When initially clean Ge(100)-p(2×2) with buckled dimers after adsorption of 9.4 Cl atoms per nm² (1.28 nm² cell) is calculated with r2SCAN+rVV10 (remark: a rebuilt layer, which a real surface needn't reach; from a provisional projection), the average ICOHP of the Cl-Ge bonds for added Cl coordinated to 1 Ge is -6.42 eV and the avg. Cl-Ge bond order from ICOBI, added Cl on 1 Ge is 0.89.